Formula & Symmetry & Theory & Result \\
\hline
LaAcCuS$_4$ & P2$_1$/m & r2SCAN & formation enthalpy -1.9 eV atom⁻¹ \\
Cu$_3$(SeO$_3$)$_2$F$_2$ & C2/m & r²SCAN+U+rVV10 & Cu 3d PDOS per atom integrated over occupied states 9.2; occupied Cu 3d band center relative to the valence band maximum -2.98 eV; Se 4p PDOS per atom integrated over occupied states 2.1; occupied Se 4p band center relative to the valence band maximum -4.90 eV; O 2p PDOS per atom integrated over occupied states 4.9; occupied O 2p band center relative to the valence band maximum -3.07 eV \\